Calculated properties

We ran DFT-PBEsol on the (100) facet of Co$_{2}$GdB$_{2}$C (I4/mmm, No. 139) (d$_{slab}$ = 5.3 Å) and found that its vacuum work function is 4.2 eV.
We ran DFT-PBEsol on the (110) facet of RuMo$_{4}$Nb$_{5}$ (P4/mmm, No. 123) (d$_{slab}$ = 9.0 Å) and found that its vacuum work function is 4.6 eV.